PET-OMat-S (machine-learned potential) run on TiPtCu2 (P21/m) finished: formation enthalpy = -0.5 eV per atom
r2SCAN+rVV10 run on ordered CaTlSBr0.25Cl0.75 (R3m, no. 160) finished: formation enthalpy = -1.8 eV per atom
vdW-DF2 run on HfS3Se3TiZr (Cm, no. 8) (remark: doubtful: it includes the strain energy of another functional's geometry) finished: formation enthalpy = -1.5 eV per atom
DFT-HSE06 run on InN3ScY (P4/nmm, no. 129) (remark: doubtful: it includes the strain energy of another functional's geometry) finished: formation enthalpy = -1.2 eV per atom
BEEF-vdW run on β-BiNbO4 (remark: doubtful: it includes the strain energy of another functional's geometry) finished: formation enthalpy = -2.2 eV per atom
MS-PBEl run on Ga3Mg2Pd2 (C2/m, no. 12) (remark: doubtful: it includes the strain energy of another functional's geometry) finished: formation enthalpy = -0.6 eV per atom
DFT-HSE06 run on Cu2PdY4Zn (R-3m, no. 166) (remark: doubtful: it includes the strain energy of another functional's geometry) finished: formation enthalpy = -0.5 eV per atom
DFT-PBEsol run on La3Li3Bi4 (I-43d) finished: formation enthalpy = -0.8 eV per atom